Calculated properties

Task: estimate the vdW-DF2 result for CO adsorbed on Ru(0001), with a quarter layer of O in hcp hollows (2×2) (coverage 0.99 per nm², intact) (remark: not checked against measurements).
Answer: adsorption energy (negative if bound) -1.51 eV

Q: What does rev-vdW-DF2 give for SiH4 adsorbed on Si-terminated CoSi2(111) precovered with 6.3 CH2CHCH2 per nm² (1.12 nm² cell) (remark: this method missed its lab check on clean surfaces; the surface itself rearranges; the search may have missed a lower arrangement of the layer)?
A: The adsorption energy (negative if bound) is -0.27 eV and the change in adsorption energy from the clean surface (positive if weaker) is -0.06 eV.

Task: estimate the HSE06-D3//r²SCAN+rVV10 result for BF3 on Si(100)-(2×1) where every dimer carries one NH2 on one atom and one H on the other, the NH2 always on the same side of the row (coverage 0.85 per nm², intact) (remark: not checked against measurements).
Answer: adsorption energy (negative if bound) -1.35 eV

Task: estimate the HSE06-D3//r²SCAN+rVV10 result for N,N'-dimethylacetamidine adsorbed on α-cristobalite SiO2(101) with 4.9 single silanols per nm² (coverage 0.61 per nm², intact) (remark: the same calculation in r2SCAN+rVV10 missed its lab check; at best metastable, as a reacted form is lower in r2SCAN+rVV10).
Answer: adsorption energy (negative if bound) -1.23 eV